Computed values

r2SCAN with HSE06 band edges run on YAlF6 (space group No. 225), Al_Y (remark: further charges may be stable) finished: trap level Et − Ev (+1/0) = 2.76 eV, trap depth Ec − Et (+1/0) = 6.80 eV
HSE06 hybrid DFT run on rutile TiO2 (space group P42/mnm), Pt on Ti's site finished: trap level Et − Ev (-1/-2) = 3.13 eV, trap depth Ec − Et (-1/-2) = 0.28 eV
r2SCAN with HSE06 band edges run on SrGa2As2 (space group No. 10), Va_As, Wyck. 2n, x/a = 0.24, y/b = 0.5, z/c = 0.02 finished: trap level Et − Ev (-1/-3) = 0.76 eV, trap depth Ec − Et (-1/-3) = 0.07 eV
r2SCAN+rVV10 with HSE06 band edges run on Ba2OTe (space group No. 129), Te_O (remark: further charges may be stable) finished: trap level Et − Ev (+2/0) = 1.18 eV, trap depth Ec − Et (+2/0) = 1.42 eV
r2SCAN+rVV10 with HSE06 band edges run on Rb2SrThS4 (space group No. 10), Ho_Th (remark: 4f levels left out) finished: trap level Et − Ev (0/-1) = 0.89 eV, trap depth Ec − Et (0/-1) = 2.32 eV
DD-RSH-CAM run on moganite (SiO2) (space group C2/c), F on O's site, site 8f at 0.11 0.16 0.93 (remark: further charges may be stable) finished: trap level Et − Ev (+1/-1) = 7.45 eV, trap depth Ec − Et (+1/-1) = 3.43 eV
HSE06 hybrid DFT run on Zn2Ti3O8 (space group No. 212), N_O, 8c lattice site at (0.39, 0.39, 0.39) in reduced coordinates (remark: further charges may be stable) finished: trap level Et − Ev (+3/+2) = 1.75 eV, trap depth Ec − Et (+3/+2) = 2.66 eV, trap level Et − Ev (+2/-1) = 1.84 eV, trap depth Ec − Et (+2/-1) = 2.57 eV
r2SCAN with HSE06 band edges run on wurtzstannite copper zinc silicon selenide, Cu_Zn finished: trap level Et − Ev (0/-1) = 0.07 eV, trap depth Ec − Et (0/-1) = 1.60 eV
HSE06 hybrid DFT run on Bi2Ti4O11 (space group C2/c), Cl on O's site, site 8f at 0.18 0.26 0.72 finished: trap level Et − Ev (+1/0) = 3.60 eV, trap depth Ec − Et (+1/0) = 0.00 eV
HSE06 hybrid DFT run on LiInMo3O8 (space group P3m1), Li on In's site (remark: further charges may be stable) finished: trap level Et − Ev (-1/-2) = 0.96 eV, trap depth Ec − Et (-1/-2) = 1.72 eV
HSE06 hybrid DFT run on ordered In0.75Al0.25N (space group No. 8), Va_N, on the 2a site, fractional coordinates 0.43, 0, 0.1 (remark: further charges may be stable) finished: trap level Et − Ev (+1/0) = 1.40 eV, trap depth Ec − Et (+1/0) = 0.01 eV
HSE06 hybrid DFT run on β-thallium(I) tellurite, Nb_Te finished: trap level Et − Ev (+1/-1) = 2.00 eV, trap depth Ec − Et (+1/-1) = 1.10 eV
r2SCAN with HSE06 band edges run on ordered MgGe0.5Si0.5N2 (space group No. 31), Va_Si (remark: further charges may be stable) finished: trap level Et − Ev (-3/-4) = 3.75 eV, trap depth Ec − Et (-3/-4) = 0.22 eV
HSE06 hybrid DFT run on TlAlGeS3 (space group No. 11), Va_Ge finished: trap level Et − Ev (0/-1) = 0.01 eV, trap depth Ec − Et (0/-1) = 1.10 eV, trap level Et − Ev (-1/-2) = 0.05 eV, trap depth Ec − Et (-1/-2) = 1.06 eV
DD-RSH-CAM run on alpha-trimagnesium diarsenide, Ge_As, on the 8a site, fractional coordinates 0, 0, 0 finished: trap level Et − Ev (+1/0) = 0.30 eV, trap depth Ec − Et (+1/0) = 2.02 eV, trap level Et − Ev (0/-1) = 0.92 eV, trap depth Ec − Et (0/-1) = 1.41 eV
DD-RSH-CAM run on LaGaOS2 (space group No. 57), Mg_La finished: trap level Et − Ev (+1/-1) = 1.11 eV, trap depth Ec − Et (+1/-1) = 2.32 eV
r2SCAN+rVV10 with HSE06 band edges run on ordered CdTe0.5Se0.5 (space group No. 115), N_Se finished: trap level Et − Ev (0/-1) = 0.06 eV, trap depth Ec − Et (0/-1) = 1.29 eV
DD-RSH-CAM run on Y3IrO6 (space group No. 148), Va_O, on the 18f position with (x, y, z) = (0.04, 0.21, 0.4) finished: trap level Et − Ev (+1/0) = 1.76 eV, trap depth Ec − Et (+1/0) = 3.52 eV
DD-RSH-CAM run on CuHgSeBr (space group Pmma), F on Se's site finished: trap level Et − Ev (+1/0) = 0.76 eV, trap depth Ec − Et (+1/0) = 1.79 eV, trap level Et − Ev (0/-1) = 1.69 eV, trap depth Ec − Et (0/-1) = 0.85 eV
r2SCAN with HSE06 band edges run on lithium triniobate (LiNb3O8) (space group No. 63), Va_O, 4c lattice site at (0, 0.92, 0.25) in reduced coordinates (remark: further charges may be stable) finished: trap level Et − Ev (+2/+1) = 3.69 eV, trap depth Ec − Et (+2/+1) = 0.45 eV
r2SCAN with HSE06 band edges run on La2MgPtO6 (space group P21/c), Mg on Pt's site (remark: further charges may be stable) finished: trap level Et − Ev (-1/-2) = 0.61 eV, trap depth Ec − Et (-1/-2) = 3.29 eV
r2SCAN with HSE06 band edges run on wolframite-type scandium orthotantalate (space group No. 13), Ta_Sc finished: trap level Et − Ev (-1/-2) = 5.46 eV, trap depth Ec − Et (-1/-2) = 0.35 eV
DD-RSH-CAM run on BaMgTe2 (space group No. 62), Li_Mg (remark: further charges may be stable) finished: trap level Et − Ev (0/-1) = 0.42 eV, trap depth Ec − Et (0/-1) = 1.85 eV
r2SCAN with HSE06 band edges run on Zn2TeS (space group Cm), Zn vacancy, site 2a at 0.23 0 0.75 finished: trap level Et − Ev (-1/-2) = 0.70 eV, trap depth Ec − Et (-1/-2) = 1.41 eV